Simulation summary

| Crystal | Space group | Case | Functional | Remark | Result |
|---|---|---|---|---|---|
| a 6-atom Ta cluster on bare β-Si3N4(0001) | - | lowest form found, unreacted with the surface | rev-vdW-DF2 | the same calculation in r2SCAN+rVV10 missed its lab check; an atom lies within the surface; rests on an intact structure that is metastable against reacting with the surface; a cluster reacted with the surface in this method; the surface is metastable, as it has a lower form; the flat form isn't level | formation energy per atom with respect to bulk metal 0.93 eV; energy released per atom on forming the adsorbed cluster from free gas-phase atoms (positive if exothermic) 7.32 eV; splitting energy into 4-atom + 2-atom adsorbed clusters -2.03 eV; splitting energy into 3-atom + 3-atom adsorbed clusters -2.04 eV |
| zinc-blende Si<sub>0.5</sub>Ge<sub>0.5</sub> | - | Ir<sub>Si</sub> center, an ordered alloy, charge 0, spin 1/2, about C3v symmetry, nucleus: Ge with 1 Ir at 2.39 Å and 3 Si at 2.39 Å, 2.39 Å from the atom with the most spin | HSE06 | rough, as it's sensitive to the k-mesh; the isotropic part lacks core polarization | principal HFCC A(⁷³Ge), smallest in magnitude -25.2 MHz; ⁷³Ge principal hyperfine coupling constant of intermediate magnitude -25.2 MHz; ⁷³Ge A-tensor eigenvalue of largest magnitude -49.6 MHz |
| Ni<sub>2</sub>Al<sub>3</sub> | P-3m1, #164 | bound S–vacancy pair, with the vacancy on the Ni site,, sulfur absorbed from gaseous S<sub>2</sub> at a site bordered by 7 Al, counting the cost of creating the vacancy by moving one Ni to its elemental phase | r²SCAN | not checked against measurements | E<sub>sol</sub> (no ZPE) 1.47 eV; ZPE-corrected solution energy 1.50 eV |
| VN | P-6m2, #187 | Mo interstitial migration | r²SCAN | - | Bader charge of Mo in the lowest-energy configuration 1.46 e; magnetic moment of Mo in the lowest-energy state 0 μB; ΔV<sub>rel</sub> (ground state) 22.4 Å^3; minimum Mo-N distance in the ground state 2.06 angstrom; minimum Mo-V distance in the ground state 2.66 angstrom |
| CF<sub>4</sub> on a fluorinated rutile TiO<sub>2</sub>(110) slab with 5.2 terminal and 5.2 bridging F per square nanometre | - | undissociated, 0.87 molecules/nm² | r²SCAN+rVV10 | the surface is metastable, as it has a lower form | Bader net charge on the adsorbed molecule or its fragments 0.00 e; adsorbate-induced shift of the vacuum level -0.05 eV |
| (-111) surface of monoclinic HfO<sub>2</sub>, hydroxylated with 2.3 terminal and 2.3 bridging OH groups per nm², after addition of 6.1 HF per nm² | - | recoil ejection of H2O from the surface, centre-of-mass kick of H<sub>2</sub>O away from the surface along its normal, H<sub>2</sub>O not covalently bonded, O uppermost, 1.31 nm² cell, 0 K | r²SCAN molecular dynamics | not checked against measurements; may be off, as the trajectory didn't conserve energy well | est. post-escape outward K.E. of H<sub>2</sub>O (recoil energy 0.8847 eV) 0.02 eV |
| sphalerite ZnSe | - | Va<sub>Zn</sub>–Va<sub>Se</sub> pair, lowest-energy configuration for each charge state | DD-r²SCAN | not checked against measurements | relaxation volume in charge state +1 with the Fermi level at the valence band maximum 7.3 Å^3; relaxation volume ΔV<sub>rel</sub> of the +1 charge state, Fermi energy at the conduction band edge 18.5 Å^3; minimum dE_f/dε over defect orientations for biaxial tensile strain in the (001) plane, q = +1, E<sub>F</sub> at the VBM -51 meV/%; biaxial strain coefficient of the defect formation energy ((001) plane, tensile positive), highest value over all orientations, charge state +1, Fermi energy at the valence-band edge -12 meV/%; dE_f/dε for uniaxial stress ∥ [110] (ε > 0 in tension, q = +1, E<sub>F</sub> = E<sub>VBM</sub>, min. over orientations) -38 meV/%; max ∂E<sub>form</sub>/∂ε for [110] uniaxial stress, tension positive, maximum taken over orientations, charge state q = +1, ε<sub>F</sub> = VBM 3 meV/% |
| 4H-SiC | - | vanadium atom occupying a Si lattice site adjacent to a C antisite on the Si site, 4H polytype, charge 0, spin 1/2, on the quasi-cubic site of Si and the quasi-cubic site of Si, about C1 symmetry, nucleus: C with 3 Si at 1.87 to 1.88 Å and 1 V at 1.99 Å, 1.99 Å from the atom with the most spin | r²SCAN on HSE06 geometries | - | site spin magnetisation (Voronoi-cell integration) -0.009 electrons |
| low quartz (SiO<sub>2</sub>) | - | Ir<sub>Si</sub> center, charge -1, spin 1, about C2 symmetry, nucleus: O with 2 Si at 1.60 to 1.62 Å, 4.34 Å from the atom with the most spin, mean of 2 alike | PBEsol on HSE06 geometries | - | ¹⁷O isotropic hyperfine coupling constant -1.62 MHz; ¹⁷O anisotropic hfi parameter (A∥ − a)/2 -0.52 MHz; nuclear quadrupole coupling constant of ¹⁷O -4.68 MHz; site spin magnetisation (Voronoi-cell integration) 0.006 electrons |
| (110) surface of CuI | - | reaction Cu(py)* + pyridine(g) → Cu(py)2* (py = pyridine) at a top Cu atom (originally bonded to 3 I), A = 1.52 nm² per surface cell | r²SCAN+rVV10 | not checked against measurements; a state may be metastable; crowded by its periodic images; includes a rearrangement of the surface | reaction energy ΔE for taking up the ligand -0.70 eV |
| CH<sub>3</sub>CH(CH<sub>3</sub>)OH(ads) → CH<sub>3</sub>CH(CH<sub>2</sub>)OH(ads) + H(ads) on Ir(111) at a Cl precoverage of 7.8 nm⁻² | - | lateral cell area: 1.03 nm² | RPBE//rev-vdW-DF2 | the layer rearranges into a higher form than its reference, and a lower one may exist; the search may have missed a lower arrangement of the layer | transition-state energy referenced to the vapor-phase reactant 2.25 eV; transition-state energy relative to that on the clean surface, both referenced to the gas phase 1.30 eV |
| O vacancy near where Al<sub>2</sub>O<sub>3</sub> meets the cation-terminated (001) face of In<sub>0.5</sub>Ga<sub>0.5</sub>As | - | 0.0 Å into the amorphous Al2O3 from interface 2, the lower cation-terminated (001) face of In0.5Ga0.5As against Al2O3, total charge +1, reaction: H in the O vacancy → the vacancy + H on a nearby anion | r²SCAN | one path at one site in one model; not checked against measurements | forward barrier height 1.92 eV |
| the gas-phase ion-pair formation e⁻ + GaH2(hmds) → GaH2⁺ + hmds⁻ + e⁻ | - | hmds: bis(trimethylsilyl)amido | PBE0-D3(BJ)//ωB97X-D3(BJ) | not checked against measurements | thermodynamic threshold (T = 0 K) 8.57 eV |
| additional O atom in a-Zr<sub>41</sub>Si<sub>11</sub>N<sub>48</sub> | - | mean of the per-cell values | r²SCAN | not checked against measurements; a most stable site has a host atom moved to another place, and a lower one may have been missed; the glass itself settled at a site, which makes this unsure; a site's energy may be too low, if the glass itself settled; a learned potential made the glass | zero-point correction to the solution energy at the most stable site (from triplet O2 gas) 0.04 eV |
| zinc-blende GaAs | F-43m | As on Ga's site next to a vacancy of Ga, charge -2, spin 1/2, about Cs symmetry, nucleus: As with 3 Ga at 2.47 to 2.51 Å and 1 As at 2.54 Å, 4.19 Å from the atom with the most spin, mean of 2 alike | PBEsol on HSE06 geometries | - | arsenic-75 quadrupolar coupling constant C<sub>Q</sub> 109 MHz; site spin magnetisation (Voronoi-cell integration) 0.120 electrons |
| bilayer of ZrSSe (S-Zr-Se from the bottom) on ZrSSe (Se-Zr-S from the bottom) in AcB CbA stacking | - | atomic planes listed from the bottom, A/B/C for anions and a/b/c for cations | HSE06 on r²SCAN+rVV10 geometries | not checked against measurements | VBM at Γ relative to the vacuum level above -6.464 eV; share of the VBM partial charge density in layer 1 from the bottom 50 %; share of the VBM partial charge density in layer 2 from the bottom 50 %; M-point conduction-band minimum (CBM) measured from the upper-surface vacuum level -5.180 eV; projected weight of the lowest-energy conduction band state on layer 1 from the bottom 50 %; projected weight of the lowest-energy conduction band state on layer 2 from the bottom 50 % |